Relaxed structures from a DFT study of a neutral Bi atom on Ge's site in H-covered Ge(001)-2×1

They can include metastable forms and reference structures, such as a clean host or a free molecule. Learned potentials proposed many of the starting structures, and made any amorphous part.

A slab (BiGe111H24), relaxed in r2SCAN+rVV10 with the first 32 atoms held:
136
Lattice="11.3144 0 0 0 11.3144 0 0 0 32.5" pbc="T T F"
H 3.415 0.586 6
H 9.072 0.586 6
H 5.071 2.242 6
H 10.728 2.242 6
H 0.586 3.415 6
H 6.244 3.415 6
H 2.242 5.071 6
H 7.899 5.071 6
H 3.415 6.244 6
H 9.072 6.244 6
H 5.071 7.899 6
H 10.728 7.899 6
H 0.586 9.072 6
H 6.244 9.072 6
H 2.242 10.728 6
H 7.899 10.728 6
Ge 4.243 1.414 7
Ge 9.9 1.414 7
Ge 1.414 4.243 7
Ge 7.072 4.243 7
Ge 4.243 7.072 7
Ge 9.9 7.072 7
Ge 1.414 9.9 7
Ge 7.072 9.9 7
Ge 0 0 8.414
Ge 5.657 0 8.414
Ge 2.829 2.829 8.414
Ge 8.486 2.829 8.414
Ge 0 5.657 8.414
Ge 5.657 5.657 8.414
Ge 2.829 8.486 8.414
Ge 8.486 8.486 8.414
Ge 1.414 1.413 9.819
Ge 7.071 1.417 9.823
Ge 4.246 4.242 9.823
Ge 9.897 4.244 9.817
Ge 1.415 7.073 9.826
Ge 7.072 7.069 9.817
Ge 4.241 9.9 9.819
Ge 9.901 9.901 9.826
Ge 8.488 0.007 11.235
Ge 5.654 2.826 11.243
Ge 11.307 2.827 11.223
Ge 2.836 5.659 11.235
Ge 8.488 5.66 11.23
Ge 0.002 8.488 11.244
Ge 5.656 8.479 11.223
Ge 2.827 11.313 11.232
Ge 1.409 4.239 12.622
Ge 7.076 4.248 12.645
Ge 7.067 9.896 12.623
Ge 4.236 1.408 12.651
Ge 9.906 1.419 12.653
Ge 4.247 7.078 12.653
Ge 9.897 7.069 12.65
Ge 1.419 9.905 12.657
Ge 2.797 2.818 14.049
Ge 0.015 5.654 14.049
Ge 8.481 8.502 14.049
Ge 5.646 11.283 14.049
Ge 0.006 0.009 14.075
Ge 8.49 2.841 14.065
Ge 5.668 5.663 14.065
Ge 2.837 8.493 14.075
Ge 7.084 1.375 15.43
Ge 4.203 4.257 15.43
Ge 1.412 1.414 15.518
Ge 9.94 4.232 15.481
Ge 1.416 7.073 15.469
Ge 7.059 7.112 15.481
Ge 4.241 9.899 15.519
Ge 9.9 9.903 15.468
Ge 5.524 2.697 16.755
Ge 8.618 5.791 16.827
Ge 2.819 5.655 16.887
Ge 0.017 8.504 16.881
Ge 8.482 11.306 16.887
Ge 0.004 2.828 16.958
Ge 5.656 8.492 16.958
Ge 2.813 11.301 16.953
Ge 9.906 1.353 18.333
Ge 1.437 4.267 18.342
Ge 4.179 7.08 18.333
Ge 1.389 9.877 18.345
Ge 7.094 9.925 18.342
Ge 4.233 1.406 18.357
Bi 7.044 4.218 18.357
Ge 9.964 7.138 18.357
Ge 5.692 0.026 19.767
Ge 2.852 2.866 19.767
Ge 0.044 5.692 19.767
Ge 2.776 8.464 19.779
Ge 8.519 8.532 19.767
Ge 11.29 11.264 19.778
Ge 8.583 2.65 19.92
Ge 5.476 5.757 19.92
Ge 1.413 1.415 21.091
Ge 9.937 4.257 21.127
Ge 7.083 7.112 21.128
Ge 4.24 9.902 21.091
Ge 7.05 1.367 21.34
Ge 4.193 4.224 21.34
Ge 1.41 7.071 21.298
Ge 9.896 9.899 21.298
Ge 2.827 0.001 22.468
Ge 0.028 2.833 22.495
Ge 8.477 5.651 22.475
Ge 5.659 8.517 22.495
Ge 5.649 2.824 22.775
Ge 2.802 5.66 22.793
Ge 11.307 8.481 22.76
Ge 8.486 11.29 22.793
Ge 9.991 1.502 24.04
Ge 7.151 4.325 24.044
Ge 9.805 6.979 24.045
Ge 4.327 7.165 24.04
Ge 1.497 9.986 24.035
Ge 4.145 1.319 24.051
Ge 1.325 4.154 24.089
Ge 6.979 9.814 24.089
Ge 0.532 0.529 25.307
Ge 2.291 2.28 25.33
Ge 9.011 3.355 25.304
Ge 10.757 5.116 25.32
Ge 6.18 6.186 25.304
Ge 7.941 7.932 25.32
Ge 3.355 9.021 25.307
Ge 5.105 10.78 25.33
H 0.141 0.133 26.741
H 8.617 2.964 26.738
H 5.789 5.791 26.738
H 2.958 8.63 26.741
H 2.687 2.64 26.772
H 11.122 5.508 26.762
H 8.333 8.296 26.762
H 5.465 11.176 26.772

A slab (BiGe111H24), relaxed in r2SCAN+rVV10 with the first 32 atoms held:
136
Lattice="11.3144 0 0 0 11.3144 0 0 0 32.5" pbc="T T F"
H 3.415 0.586 6
H 9.072 0.586 6
H 5.071 2.242 6
H 10.728 2.242 6
H 0.586 3.415 6
H 6.244 3.415 6
H 2.242 5.071 6
H 7.899 5.071 6
H 3.415 6.244 6
H 9.072 6.244 6
H 5.071 7.899 6
H 10.728 7.899 6
H 0.586 9.072 6
H 6.244 9.072 6
H 2.242 10.728 6
H 7.899 10.728 6
Ge 4.243 1.414 7
Ge 9.9 1.414 7
Ge 1.414 4.243 7
Ge 7.072 4.243 7
Ge 4.243 7.072 7
Ge 9.9 7.072 7
Ge 1.414 9.9 7
Ge 7.072 9.9 7
Ge 0 0 8.414
Ge 5.657 0 8.414
Ge 2.829 2.829 8.414
Ge 8.486 2.829 8.414
Ge 0 5.657 8.414
Ge 5.657 5.657 8.414
Ge 2.829 8.486 8.414
Ge 8.486 8.486 8.414
Ge 1.415 1.415 9.826
Ge 7.078 1.397 9.819
Ge 4.244 4.244 9.826
Ge 9.917 4.237 9.813
Ge 1.396 7.079 9.819
Ge 7.07 7.071 9.821
Ge 4.236 9.917 9.813
Ge 9.899 9.899 9.833
Ge 2.824 0.001 11.246
Ge 0.001 2.824 11.246
Ge 5.642 2.791 11.223
Ge 2.791 5.642 11.223
Ge 8.523 5.672 11.212
Ge 5.671 8.523 11.212
Ge 11.312 8.491 11.259
Ge 8.491 11.312 11.259
Ge 7.204 4.116 12.538
Ge 4.116 7.205 12.538
Ge 4.238 1.399 12.678
Ge 9.921 1.404 12.672
Ge 1.399 4.239 12.678
Ge 9.904 7.067 12.68
Ge 1.404 9.921 12.672
Ge 7.066 9.904 12.68
Ge 0.01 0.01 14.105
Ge 2.781 2.782 14.089
Ge 8.529 2.806 14.111
Bi 5.671 5.672 14.115
Ge 11.307 5.651 14.104
Ge 2.805 8.529 14.111
Ge 8.518 8.518 14.095
Ge 5.65 11.308 14.104
Ge 7.071 1.41 15.499
Ge 1.41 7.072 15.499
Ge 9.919 9.919 15.508
Ge 1.4 1.4 15.56
Ge 4.104 4.104 15.633
Ge 9.907 4.248 15.553
Ge 4.248 9.908 15.553
Ge 7.218 7.218 15.7
Ge 8.488 0.006 16.918
Ge 0.005 8.489 16.918
Ge 2.832 0.002 16.992
Ge 0.001 2.833 16.993
Ge 5.67 2.791 16.956
Ge 2.79 5.67 16.956
Ge 8.534 5.651 17.039
Ge 5.65 8.535 17.039
Ge 4.27 1.42 18.4
Ge 9.875 1.394 18.371
Ge 7.044 4.224 18.382
Ge 1.419 4.27 18.4
Ge 4.224 7.044 18.382
Ge 9.958 7.106 18.403
Ge 1.393 9.876 18.371
Ge 7.105 9.959 18.403
Ge 5.698 0.044 19.832
Ge 8.453 2.796 19.795
Ge 2.867 2.868 19.797
Ge 5.624 5.624 19.804
Ge 0.043 5.699 19.832
Ge 2.796 8.454 19.795
Ge 8.528 8.529 19.799
Ge 11.281 11.282 19.789
Ge 1.415 1.416 21.103
Ge 9.894 4.246 21.115
Ge 7.077 7.077 21.106
Ge 4.245 9.895 21.115
Ge 7.077 1.431 21.328
Ge 4.244 4.245 21.319
Ge 1.43 7.078 21.328
Ge 9.906 9.907 21.315
Ge 2.829 0.002 22.478
Ge 0.001 2.83 22.478
Ge 8.482 5.661 22.485
Ge 5.661 8.483 22.485
Ge 8.493 0.008 22.776
Ge 5.661 2.841 22.785
Ge 2.84 5.662 22.785
Ge 0.007 8.494 22.776
Ge 4.157 1.331 24.046
Ge 1.33 4.158 24.046
Ge 9.818 6.99 24.047
Ge 6.99 9.818 24.047
Ge 9.993 1.507 24.054
Ge 7.16 4.342 24.064
Ge 4.341 7.161 24.064
Ge 1.506 9.994 24.054
Ge 0.541 0.542 25.316
Ge 2.297 2.298 25.31
Ge 9.028 3.371 25.313
Ge 10.785 5.128 25.307
Ge 6.205 6.206 25.33
Ge 7.962 7.962 25.313
Ge 3.37 9.028 25.313
Ge 5.127 10.786 25.307
H 2.685 2.686 26.747
H 11.172 5.514 26.745
H 8.352 8.353 26.748
H 5.513 11.172 26.745
H 0.158 0.159 26.755
H 8.649 2.988 26.753
H 5.825 5.826 26.77
H 2.987 8.65 26.753

A slab (BiGe111H23), relaxed in r2SCAN+rVV10 with the first 32 atoms held:
135
Lattice="11.3144 0 0 0 11.3144 0 0 0 32.5" pbc="T T F"
H 3.415 0.586 6
H 9.072 0.586 6
H 5.071 2.242 6
H 10.728 2.242 6
H 0.586 3.415 6
H 6.244 3.415 6
H 2.242 5.071 6
H 7.899 5.071 6
H 3.415 6.244 6
H 9.072 6.244 6
H 5.071 7.899 6
H 10.728 7.899 6
H 0.586 9.072 6
H 6.244 9.072 6
H 2.242 10.728 6
H 7.899 10.728 6
Ge 4.243 1.414 7
Ge 9.9 1.414 7
Ge 1.414 4.243 7
Ge 7.072 4.243 7
Ge 4.243 7.072 7
Ge 9.9 7.072 7
Ge 1.414 9.9 7
Ge 7.072 9.9 7
Ge 0 0 8.414
Ge 5.657 0 8.414
Ge 2.829 2.829 8.414
Ge 8.486 2.829 8.414
Ge 0 5.657 8.414
Ge 5.657 5.657 8.414
Ge 2.829 8.486 8.414
Ge 8.486 8.486 8.414
Ge 1.415 1.414 9.817
Ge 7.071 1.415 9.825
Ge 4.242 4.243 9.824
Ge 9.901 4.243 9.817
Ge 1.414 7.071 9.825
Ge 7.071 7.072 9.817
Ge 4.243 9.9 9.818
Ge 9.9 9.9 9.825
Ge 2.829 0 11.225
Ge 8.486 0 11.238
Ge 0 2.828 11.225
Ge 5.657 2.828 11.238
Ge 2.828 5.657 11.238
Ge 8.486 5.657 11.224
Ge 0 8.486 11.238
Ge 5.657 8.486 11.225
Ge 4.237 1.409 12.644
Ge 9.906 1.42 12.644
Ge 1.409 4.236 12.644
Ge 7.077 4.248 12.642
Ge 4.249 7.077 12.643
Ge 9.895 7.065 12.642
Ge 1.42 9.906 12.644
Ge 7.066 9.895 12.643
Ge 0.008 0.009 14.056
Ge 2.821 2.82 14.057
Ge 8.494 2.837 14.055
Ge 11.307 5.649 14.055
Ge 5.665 5.665 14.055
Ge 2.837 8.493 14.055
Ge 8.479 8.479 14.055
Ge 5.649 11.307 14.056
Ge 7.072 1.415 15.443
Ge 4.243 4.242 15.446
Ge 1.415 7.071 15.443
Ge 9.901 9.901 15.444
Ge 1.414 1.414 15.494
Ge 9.9 4.243 15.492
Ge 7.072 7.071 15.491
Ge 4.243 9.899 15.493
Ge 8.486 0.001 16.845
Ge 5.658 2.827 16.848
Ge 2.828 5.658 16.847
Ge 0.002 8.485 16.845
Ge 2.829 -0.001 16.917
Ge 0 2.829 16.917
Ge 8.486 5.656 16.915
Ge 5.657 8.484 16.915
Ge 4.27 1.439 18.296
Ge 9.873 1.389 18.295
Ge 7.045 4.217 18.295
Ge 1.44 4.27 18.296
Ge 4.217 7.043 18.295
Ge 9.926 7.097 18.291
Ge 1.389 9.872 18.295
Ge 7.097 9.925 18.291
Ge 5.692 0.029 19.709
Ge 8.45 2.795 19.709
Ge 2.868 2.867 19.706
Ge 5.621 5.62 19.711
Ge 0.03 5.691 19.709
Ge 2.795 8.449 19.709
Ge 8.519 8.519 19.701
Ge 11.278 11.278 19.705
Ge 1.416 1.416 21.005
Ge 9.894 4.245 21.024
Ge 7.073 7.073 21.013
Ge 4.245 9.893 21.023
Ge 7.071 1.412 21.22
Ge 4.242 4.242 21.23
Ge 1.412 7.071 21.221
Ge 9.896 9.896 21.218
Ge 2.826 0.003 22.379
Ge 0.003 2.826 22.379
Ge 8.481 5.669 22.396
Ge 5.669 8.48 22.396
Ge 5.66 2.823 22.678
Ge 2.822 5.66 22.678
Ge 11.311 8.487 22.673
Ge 8.487 11.311 22.672
Ge 9.995 1.488 23.945
Ge 7.163 4.322 23.948
Ge 4.32 7.164 23.948
Ge 1.487 9.996 23.944
Ge 4.156 1.328 23.951
Ge 1.328 4.156 23.951
Ge 9.817 6.988 23.96
Ge 6.987 9.817 23.959
Ge 0.533 0.534 25.212
Ge 2.295 2.295 25.209
Ge 9.025 3.342 25.192
Ge 10.776 5.115 25.208
Ge 8.009 8.01 25.249
Ge 3.34 9.025 25.191
Ge 5.114 10.776 25.208
Bi 6.069 6.069 25.749
H 8.639 2.973 26.636
H 8.501 8.505 26.627
H 2.973 8.639 26.636
H 0.153 0.155 26.654
H 2.673 2.673 26.652
H 11.155 5.487 26.652
H 5.487 11.155 26.652
